r2SCAN shifted to the HSE06 gap predicts that TlNp(SO4)2 [C2/m, monoclinic] has a refractive index n (λ → ∞) of 1.68, a high-frequency dielectric constant of 2.83, a RI at 589 nm of 1.70, a Δn(λ → ∞) of 0.050, an optical birefringence at 589 nm of 0.053 and an Abbe's number of 55.
r2SCAN shifted to the HSE06 gap gives CuMoO3F2 [P21/m, monoclinic] a refractive index n (λ → ∞) of 1.99, a high-frequency dielectric constant of 3.95, a RI at 589 nm of 2.04, a Δn(λ → ∞) of 0.109, an optical birefringence at 589 nm of 0.123 and an Abbe's number of 27.
r2SCAN+rVV10 shifted to the HSE06 gap gives C10H12Br6N4O [Fdd2, orthorhombic] a refractive index n (λ → ∞) of 1.81, a high-frequency dielectric constant of 3.28, a RI at 589 nm of 1.86, a Δn(λ → ∞) of 0.261, an optical birefringence at 589 nm of 0.294 and an Abbe's number of 25.
r2SCAN+rVV10 shifted to the HSE06 gap predicts that RhTeAt [C2/m, monoclinic] has a refractive index n (λ → ∞) of 4.08, a high-frequency dielectric constant of 16.7, a RI at 589 nm of 3.63, a Δn(λ → ∞) of 0.607, an optical birefringence at 589 nm of 1.063 and a threshold energy for direct absorption of 1 per micrometer of 0.84 eV.
r2SCAN shifted to the HSE06 gap gives Zn3GeF8 [Cm] a refractive index n (λ → ∞) of 1.50, a high-frequency dielectric constant of 2.25, a RI at 589 nm of 1.52, a Δn(λ → ∞) of 0.028, an optical birefringence at 589 nm of 0.031 and an Abbe's number of 45.
r2SCAN shifted to the HSE06 gap gives LiCe2CuO2Se2 [P-4m2, tetragonal] a refractive index n (λ → ∞) of 2.26, a high-frequency dielectric constant of 5.12, a RI at 589 nm of 2.34, a Δn(λ → ∞) of 0.063, an optical birefringence at 589 nm of 0.073 and an Abbe's number of 23.
r2SCAN+U shifted to the HSE06 gap gives Cd2MnNbO6 [C2/m, monoclinic] a refractive index n (λ → ∞) of 2.25, a high-frequency dielectric constant of 5.08, a RI at 589 nm of 2.34, a Δn(λ → ∞) of 0.139, an optical birefringence at 589 nm of 0.161 and an Abbe's number of 18.
r2SCAN+rVV10 shifted to the HSE06 gap gives NaLi2I2Br [Cmc21, orthorhombic] a refractive index n (λ → ∞) of 1.72, a high-frequency dielectric constant of 2.96, a RI at 589 nm of 1.76, a Δn(λ → ∞) of 0.012, an optical birefringence at 589 nm of 0.014 and an Abbe's number of 29.
r2SCAN shifted to the HSE06 gap predicts that SrTiV2O8 [C2/c, monoclinic] has a refractive index n (λ → ∞) of 2.06, a high-frequency dielectric constant of 4.26, a RI at 589 nm of 2.14, a Δn(λ → ∞) of 0.036, an optical birefringence at 589 nm of 0.037 and an Abbe's number of 19.
r2SCAN shifted to the HSE06 gap predicts that NaPtNpO6 [P-31c, trigonal] has a refractive index n (λ → ∞) of 2.31, a high-frequency dielectric constant of 5.32, a RI at 589 nm of 2.49, a Δn(λ → ∞) of 0.406, an optical birefringence at 589 nm of 0.526 and a threshold energy for direct absorption of 1 per micrometer of 2.43 eV.
r2SCAN+rVV10 shifted to the HSE06 gap gives CsRbSiTe3 [C2/m, monoclinic] a refractive index n (λ → ∞) of 2.22, a high-frequency dielectric constant of 4.92, a RI at 589 nm of 2.41, a Δn(λ → ∞) of 0.158, an optical birefringence at 589 nm of 0.262 and a threshold energy for direct absorption of 1 per micrometer of 2.17 eV.
r2SCAN shifted to the HSE06 gap predicts that SrAg2GeS4 [I222, orthorhombic] has a refractive index n (λ → ∞) of 2.43, a high-frequency dielectric constant of 5.93, a RI at 589 nm of 2.59, a Δn(λ → ∞) of 0.170, an optical birefringence at 589 nm of 0.225 and a threshold energy for direct absorption of 1 per micrometer of 2.79 eV.
r2SCAN+rVV10 shifted to the HSE06 gap gives C3H3N7O3 [P-1, triclinic] a refractive index n (λ → ∞) of 1.77, a high-frequency dielectric constant of 3.14, a RI at 589 nm of 1.81, a Δn(λ → ∞) of 0.345, an optical birefringence at 589 nm of 0.386 and an Abbe's number of 26.
r2SCAN+U shifted to the HSE06 gap predicts that NaLi3CrSbO6 [C2, monoclinic] has a refractive index n (λ → ∞) of 1.84, a high-frequency dielectric constant of 3.39, a RI at 589 nm of 1.87, a Δn(λ → ∞) of 0.074, an optical birefringence at 589 nm of 0.081 and an Abbe's number of 41.
r2SCAN shifted to the HSE06 gap gives Y6MgSi2Se14 [P3, trigonal] a refractive index n (λ → ∞) of 2.69, a high-frequency dielectric constant of 7.26, a RI at 589 nm of 2.90, a Δn(λ → ∞) of 0.023, an optical birefringence at 589 nm of 0.025 and an Abbe's number of 10.
r2SCAN+rVV10 shifted to the HSE06 gap predicts that Tl2ThTe3 [C2/m, monoclinic] has a refractive index n (λ → ∞) of 3.06, a high-frequency dielectric constant of 9.35, a RI at 589 nm of 3.62, a Δn(λ → ∞) of 0.028, an optical birefringence at 589 nm of 0.113 and a threshold energy for direct absorption of 1 per micrometer of 2.31 eV.
r2SCAN shifted to the HSE06 gap predicts that Ba2LaCu2TaO8 [P4/mmm] has a refractive index n (λ → ∞) of 2.23, a high-frequency dielectric constant of 4.98, a RI at 589 nm of 2.37, a Δn(λ → ∞) of 0.272, an optical birefringence at 589 nm of 0.391 and an Abbe's number of 9.3.
r2SCAN+rVV10 shifted to the HSE06 gap predicts that AgNbCl6 [C2/m] has a refractive index n (λ → ∞) of 2.18, a high-frequency dielectric constant of 4.76, a RI at 589 nm of 2.38, a Δn(λ → ∞) of 0.154, an optical birefringence at 589 nm of 0.207 and a threshold energy for direct absorption of 1 per micrometer of 2.57 eV.
r2SCAN+rVV10 shifted to the HSE06 gap predicts that C4H16In2N2Sb2Se7 [C2/c, monoclinic] has a refractive index n (λ → ∞) of 2.28, a high-frequency dielectric constant of 5.22, a RI at 589 nm of 2.45, a Δn(λ → ∞) of 0.200, an optical birefringence at 589 nm of 0.264 and an Abbe's number of 9.8.
r2SCAN shifted to the HSE06 gap gives Cs2CaTa2O7 [I4/mmm] a refractive index n (λ → ∞) of 1.97, a high-frequency dielectric constant of 3.88, a RI at 589 nm of 2.01, a Δn(λ → ∞) of 0.047, an optical birefringence at 589 nm of 0.047 and an Abbe's number of 33.
r2SCAN+rVV10 shifted to the HSE06 gap gives SrAu2SnS4 [I222, orthorhombic] a refractive index n (λ → ∞) of 2.56, a high-frequency dielectric constant of 6.54, a RI at 589 nm of 2.78, a Δn(λ → ∞) of 0.217, an optical birefringence at 589 nm of 0.239 and a threshold energy for direct absorption of 1 per micrometer of 2.73 eV.
r2SCAN shifted to the HSE06 gap gives Ba2ZnB2S6 [C2/m, monoclinic] a refractive index n (λ → ∞) of 2.26, a high-frequency dielectric constant of 5.10, a RI at 589 nm of 2.38, a Δn(λ → ∞) of 0.295, an optical birefringence at 589 nm of 0.375 and a threshold energy for direct absorption of 1 per micrometer of 2.61 eV.
r2SCAN shifted to the HSE06 gap gives LaSnF5 [C2/c, monoclinic] a refractive index n (λ → ∞) of 1.55, a high-frequency dielectric constant of 2.42, a RI at 589 nm of 1.58, a Δn(λ → ∞) of 0.052, an optical birefringence at 589 nm of 0.059 and an Abbe's number of 33.
r2SCAN shifted to the HSE06 gap predicts that ScP3O9 [Cc, monoclinic] has a refractive index n (λ → ∞) of 1.58, a high-frequency dielectric constant of 2.51, a RI at 589 nm of 1.60, a Δn(λ → ∞) of 0.017, an optical birefringence at 589 nm of 0.018 and an Abbe's number of 70.